KInTe₂ (I4/mcm, No. 140), (110) surface, outermost layer half a plane of K, subsurface Te, from the bulk band edges | r²SCAN+rVV10 | ionization potential: 3.6 eV
BaTiSi3O9 (P-6c2), (0001) surface, ending in half a plane of BaTi over 3 O, from the bulk band edges | HSE06 | ionization potential: 4.7 eV
AgAlTeSe (I2₁2₁2₁, No. 24), (101) surface, outermost layer Ag, subsurface Se, from the bulk band edges | r²SCAN+rVV10 | ionization potential: 5.7 eV
Zr2Pt2GaBi (I-42d), (001) surface, ending in half a plane of Pt over Zr2GaBi, from the bulk band edges | r2SCAN | ionization potential: 4.6 eV
rhombohedral K₂Sn₂O₃, (01-12) surface, outermost layer K₂O, subsurface Sn₂O₂, from the bulk band edges | r2SCAN | ionization potential: 2.0 eV
Ca₃Si₂O₇ (P2₁/c, No. 14), (10-1) surface, outermost layer O, subsurface O, Ca and SiO, from the bulk band edges | r2SCAN | ionization potential: 6.8 eV
SrCu2GeS4 (P3221), (10-10) surface, ending in half a plane of S over Ge, from the bulk band edges | HSE06 | ionization potential: 5.5 eV
BaF₄ (P2₁/m, No. 11), (011) surface, outermost layer half a plane of F, subsurface half a plane of F and F, from the bulk band edges | HSE06 | ionization potential: 9.4 eV
Sr₆Te₃SeS₂ (C2/m, No. 12), (131) surface, outermost layer Sr₆Te₃SeS₂, subsurface Sr₆Te₃SeS₂, from the bulk band edges | r²SCAN+rVV10 | ionization potential: 4.5 eV
Cu₂CdSiSeS₃ (Cm, No. 8), (111) surface, outermost layer Cu, subsurface S, from the bulk band edges | HSE06 | ionization potential: 6.0 eV
Ca₂AlSbO₆ (P2₁/c, No. 14), (10-1) surface, outermost layer 2 O, subsurface O, from the bulk band edges | HSE06 | ionization potential: 7.6 eV
Ag₂In₂Te₃S (C2, No. 5), (001) surface, outermost layer Te, subsurface In, from the bulk band edges | HSE06 | ionization potential: 5.7 eV
weberite-type La3TaO7 (Cmcm), (110) surface, ending in half a plane of O over 3 O, from the bulk band edges | r2SCAN | ionization potential: 6.4 eV
La₁₁Y₅O₂₄ (C2, No. 5), (001) surface, outermost layer LaO₂, subsurface Y₂O₂, LaO₂ and LaO₂, from the bulk band edges | r2SCAN | ionization potential: 4.7 eV
C₁₂H₁₂CdN₁₂ (P-1, No. 2), (001) surface, outermost layer H (out of CH), subsurface N, C, H, C, NH, H, C, NH, C, H, H, C, NH, C, H, NH, C, H, C, N, N, CH and C, from the bulk band edges | HSE06 | ionization potential: 6.9 eV
Ca₃Fe₃N₅ (P-1, No. 2), (100) surface, outermost layer N, subsurface Ca, from the bulk band edges | r2SCAN | ionization potential: 3.0 eV
BaSrLaBiO6 (P-1), (1-12) surface, ending in O over 2 O and O, from the bulk band edges | r2SCAN | ionization potential: 5.8 eV
SrGd₂O₄ (Pnma, No. 62), (001) surface, outermost layer O, subsurface O and Sr, from the bulk band edges | HSE06 | ionization potential: 6.2 eV
ScVPt₂Sn₂ (Pmn2₁, No. 31), (011) surface, outermost layer Sn, subsurface ScPtSn, from the bulk band edges | HSE06 | ionization potential: 4.0 eV
Ba₃Rh(CN)₃ (P6₃/m, No. 176), (11-20) surface, outermost layer N (out of BaN), subsurface Ba, CN, Ba (out of BaN) and BaCN, from the bulk band edges | HSE06 | ionization potential: 2.0 eV
MgTiIrAl (F-43m, No. 216), (110) surface, outermost layer MgTiIrAl, subsurface MgTiIrAl, from the bulk band edges | r2SCAN | ionization potential: 4.2 eV
Y₃ScO₆ (R-3, No. 148), (10-11) surface, outermost layer half a plane of Y, subsurface O and O, from the bulk band edges | r2SCAN | ionization potential: 5.5 eV
Ba₅Hf₄S₁₃ (I4/mmm, No. 139), (001) surface, outermost layer S, subsurface Ba, from the bulk band edges | HSE06 | ionization potential: 4.6 eV
BaTiO3 (C2221), (110) surface, ending in BaO (out of Ba2Ti2O2) over 2 O, BaTi2O (out of Ba2Ti2O2) and 4 O, from the bulk band edges | HSE06 | ionization potential: 5.1 eV